{"compound": "cubic perovskite CsGeI3", "method": "AM05", "m_e* [m0]": 0.08}
{"compound": "wurtzite AlN", "system": "-3% [11-20] uniaxial strain", "method": "PBE", "m_e* [m0]": 0.30}
{"compound": "TaO2Cl", "space_group": "P4/mmm, No. 123", "method": "PBEsol", "remark": "doubtful", "m_e* [m0]": 0.38}
{"compound": "Mg2InAl3O8", "space_group": "R-3m, No. 166", "method": "PBE", "m_e* [m0]": 0.35}